Computed values

With PBEsol, we obtain for RbNaH2 (P4/mmm) (remark: doubtful: the cell and its end members may not have kept one structure) an E_mix (ref. NaH and RbH, both Fm-3m) of 98.91 meV/atom.